diffusion of La through the fcc Rh lattice | RPBE (remark: the same calculation in r2SCAN missed its lab check) | energy penalty for substitutional occupancy by La relative to its most stable state there 0.00 eV | relative energy of the substitutional La–vacancy pair on Rh sites, referenced to the most stable La state there 0.67 eV